At the r2SCAN molecular dynamics level, one impact of a neutral 25 eV Ar atom on initially bare TiN(100), after 11.2 exchanges per nm² of N for 2 O (normal incidence, trajectory passing 1.72 Å from an O atom 0.4 Å above the top and 1.61 Å from an O atom 0.2 Å above the top, slab at 0 K, depth measured down from the host's highest atom, negative above it) (remark: one trajectory, not a mean) shows a kinetic energy of the impinging particle at a simulation time of 1.2 fs of 25.03 eV, a kinetic energy of the impinging particle at a simulation time of 7.1 fs of 24.97 eV, a kinetic energy of the impinging particle at a simulation time of 13 fs of 24.36 eV, a kinetic energy of the impinging particle at a simulation time of 19 fs of 21.80 eV, a kinetic energy of the impinging particle at a simulation time of 26.6 fs of 12.04 eV and a kinetic energy of the impinging particle at a simulation time of 29.4 fs of 6.94 eV. According to r2SCAN molecular dynamics, one impact of a neutral 25 eV Ar atom on α-cristobalite SiO₂(101) with 4.9 single silanols per nm², after adding 2.5 HF per nm² (0° incidence (along the normal), aimed 0.1 Å from the top Si atom, passing an F 0.4 Å above the top at 0.65 Å and an Si 1.1 Å below the top at 0.10 Å, slab temperature 0 K, depths from the uppermost host atom, positive into the slab) (remark: the total energy wasn't well conserved; one trajectory, not a mean) has a kinetic energy of the impinging particle at a simulation time of 1.2 fs of 25.01 eV, a kinetic energy of the impinging particle at a simulation time of 7.1 fs of 24.85 eV, a kinetic energy of the impinging particle at a simulation time of 13 fs of 23.18 eV, a kinetic energy of the impinging particle at a simulation time of 20.4 fs of 12.82 eV, a kinetic energy of the impinging particle at a simulation time of 30.8 fs of 6.64 eV and a kinetic energy of the impinging particle at a simulation time of 43.4 fs of 3.27 eV. At the r2SCAN molecular dynamics level, one impact of a neutral 50 eV Ar atom on bare MgO(100) (incident along the normal, aimed at a point 0.1 Å from the highest atom, which is O, on a line that passes 0.09 Å from O at the top and 0.10 Å from Mg 2.1 Å below the top, slab at 0 K, depths below the host's highest atom, negative above it) (remark: one trajectory, not a mean) shows a kinetic energy of the impinging particle at a simulation time of 0.8 fs of 50.03 eV, a kinetic energy of the impinging particle at a simulation time of 5 fs of 49.92 eV, a kinetic energy of the impinging particle at a simulation time of 9.2 fs of 48.73 eV, a kinetic energy of the impinging particle at a simulation time of 13.5 fs of 41.22 eV, a kinetic energy of the impinging particle at a simulation time of 18.6 fs of 22.73 eV and a kinetic energy of the impinging particle at a simulation time of 27.3 fs of 6.01 eV. According to r2SCAN molecular dynamics, one impact of a neutral 25 eV He atom on Si(100)-(2×1), with one Br on each dimer atom (incident along the normal, aimed at a point 0.1 Å from the highest Si atom, on a line that passes 0.77 Å from Br 2.1 Å above the top and 0.10 Å from Si at the top, slab at 0 K, depths below the host's highest atom, negative above it) (remark: one trajectory, not a mean) has a kinetic energy of the impinging particle at a simulation time of 0.4 fs of 24.98 eV, a kinetic energy of the impinging particle at a simulation time of 2.2 fs of 24.81 eV, a kinetic energy of the impinging particle at a simulation time of 4.1 fs of 23.39 eV, a kinetic energy of the impinging particle at a simulation time of 6.2 fs of 16.35 eV, a kinetic energy of the impinging particle at a simulation time of 7.7 fs of 10.50 eV and a kinetic energy of the impinging particle at a simulation time of 8.8 fs of 11.84 eV. At the r2SCAN molecular dynamics level, one impact of a neutral 25 eV Ar atom on fluorinated monoclinic HfO2(-111), with 18.3 F per nm², after adding 3.1 HF per nm² (0° incidence, line of flight 1.60 Å from F located 2.5 Å under the top and 0.76 Å from F located 3.6 Å under the top, surface temperature 0 K, depths relative to the host's highest atom, below positive) (remark: the total energy wasn't well conserved; one trajectory, not a mean) shows a kinetic energy of the impinging particle at a simulation time of 36.8 fs of 22.53 eV, a kinetic energy of the impinging particle at a simulation time of 43 fs of 17.24 eV, a kinetic energy of the impinging particle at a simulation time of 48.4 fs of 8.91 eV, a kinetic energy of the impinging particle at a simulation time of 88.4 fs of 2.50 eV, a kinetic energy of the impinging particle at a simulation time of 185.9 fs of 1.70 eV and a kinetic energy of the impinging particle at a simulation time of 286.4 fs of 2.10 eV. According to r2SCAN molecular dynamics, one impact of a neutral 25 eV Ar atom on adsorbate-free amorphous InGaZnO₄ (projectile launched perpendicular to the surface, aimed to miss gallium 1.9 Å deep by 1.57 Å and oxygen 2.2 Å deep by 1.76 Å, 0 K substrate, depths taken from the highest host atom, negative above it) (remark: one trajectory, not a mean; a learned potential made the glass) has a kinetic energy of the impinging particle at a simulation time of 31.7 fs of 18.63 eV, a kinetic energy of the impinging particle at a simulation time of 38.5 fs of 18.69 eV, a kinetic energy of the impinging particle at a simulation time of 60.5 fs of 9.91 eV, a kinetic energy of the impinging particle at a simulation time of 100.4 fs of 4.30 eV, a kinetic energy of the impinging particle at a simulation time of 155.4 fs of 0.23 eV and a kinetic energy of the impinging particle at a simulation time of 255.9 fs of 0.74 eV. At the r2SCAN molecular dynamics level, one impact of a neutral 15 eV Ar atom on GaN(0001), with three Cl for every four top Ga atoms (incident along the normal, on a line that passes 1.42 Å from Cl 1.8 Å above the top and 0.16 Å from Ga 0.1 Å below the top, slab at 0 K, depths below the host's highest atom, negative above it) (remark: one trajectory, not a mean) shows a kinetic energy of the impinging particle at a simulation time of 46.4 fs of 4.80 eV, a kinetic energy of the impinging particle at a simulation time of 63.1 fs of 1.79 eV, a kinetic energy of the impinging particle at a simulation time of 127.7 fs of 1.71 eV, a kinetic energy of the impinging particle at a simulation time of 150.1 fs of 1.92 eV, a kinetic energy of the impinging particle at a simulation time of 169.8 fs of 2.06 eV and a kinetic energy of the impinging particle at a simulation time of 209.1 fs of 2.31 eV. At the r2SCAN molecular dynamics level, one impact of a neutral 15 eV Ar atom on isolated h-BN monolayer (at normal incidence, trajectory 0.71 Å from an outermost B and 0.73 Å from an outermost N, 0 K substrate, depths referenced to the uppermost host atom, positive downward, negative above it) (remark: one trajectory, not a mean) shows a kinetic energy of the impinging particle at a simulation time of 1.3 fs of 15.03 eV, a kinetic energy of the impinging particle at a simulation time of 8.9 fs of 14.85 eV, a kinetic energy of the impinging particle at a simulation time of 16.6 fs of 13.23 eV, a kinetic energy of the impinging particle at a simulation time of 26.4 fs of 5.73 eV, a kinetic energy of the impinging particle at a simulation time of 28.2 fs of 4.23 eV and a kinetic energy of the impinging particle at a simulation time of 65.7 fs of 0.67 eV. According to r2SCAN molecular dynamics, one impact of a neutral 25 eV He atom on clean W(100) (projectile launched perpendicular to the surface, aimed to miss one top-layer tungsten atom by 1.18 Å and another by 1.79 Å, 0 K target, depths taken from the highest host atom, negative above it) (remark: one trajectory, not a mean) has a kinetic energy of the impinging particle at a simulation time of 0.4 fs of 24.95 eV, a kinetic energy of the impinging particle at a simulation time of 2.3 fs of 24.82 eV, a kinetic energy of the impinging particle at a simulation time of 4.1 fs of 24.49 eV, a kinetic energy of the impinging particle at a simulation time of 6 fs of 23.53 eV, a kinetic energy of the impinging particle at a simulation time of 8 fs of 19.37 eV and a kinetic energy of the impinging particle at a simulation time of 10.3 fs of 16.76 eV. At the r2SCAN molecular dynamics level, one impact of a neutral 15 eV Ar atom on adsorbate-free amorphous Al₂O₃ (normal-incidence trajectory aimed 0.1 Å off the highest atom (O), 0.10 Å from O at the top and 1.49 Å from Al at depth 0.5 Å below the top, slab at 0 K, at the moment the force on the projectile is greatest) (remark: the total energy wasn't well conserved; one trajectory, not a mean; a learned potential made the glass) shows an E_k(projectile) of 7.33 eV. At the r2SCAN molecular dynamics level, one impact of a neutral 50 eV Ar atom on bare Cu(111) (incident at 75° from the normal, on a line that passes 1.68 Å from Cu at the top and 0.98 Å from Cu at the top, slab at 0 K, depths below the host's highest atom, negative above it) (remark: one trajectory, not a mean) shows a kinetic energy of the impinging particle at a simulation time of 0.8 fs of 50.03 eV, a kinetic energy of the impinging particle at a simulation time of 5 fs of 50.05 eV, a kinetic energy of the impinging particle at a simulation time of 9.2 fs of 50.02 eV, a kinetic energy of the impinging particle at a simulation time of 13.4 fs of 49.98 eV, a kinetic energy of the impinging particle at a simulation time of 17.6 fs of 49.93 eV and a kinetic energy of the impinging particle at a simulation time of 21.8 fs of 49.87 eV. According to r2SCAN molecular dynamics, one impact of a neutral 25 eV Xe atom on WSe₂ in the monolayer limit (at normal incidence, aiming point 0.1 Å from the highest-lying W atom, impact line 1.84 Å from a top Se and 1.87 Å from another top Se, slab temperature 0 K, depths taken below the host's highest atom, negative above it) (remark: one trajectory, not a mean) has a kinetic energy of the impinging particle at a simulation time of 77.9 fs of 0.25 eV, a kinetic energy of the impinging particle at a simulation time of 119.1 fs of 0.81 eV, a kinetic energy of the impinging particle at a simulation time of 161.1 fs of 1.60 eV, a kinetic energy of the impinging particle at a simulation time of 196.7 fs of 3.29 eV, a kinetic energy of the impinging particle at a simulation time of 250.8 fs of 3.98 eV and a kinetic energy of the impinging particle at a simulation time of 276.9 fs of 3.98 eV. At the r2SCAN molecular dynamics level, one impact of a neutral 5 eV Cl atom on monolayer of WS2 (incident along the normal, aimed at a point 0.1 Å from the highest W atom, on a line that passes 1.77 Å from S at the top and 1.80 Å from S at the top, slab at 0 K, depths below the host's highest atom, negative above it) (remark: one trajectory, not a mean) shows a kinetic energy of the impinging particle at a simulation time of 95.7 fs of 2.32 eV, a kinetic energy of the impinging particle at a simulation time of 113.1 fs of 2.45 eV, a kinetic energy of the impinging particle at a simulation time of 130.5 fs of 2.30 eV and a kinetic energy of the impinging particle at a simulation time of 148.6 fs of 2.18 eV.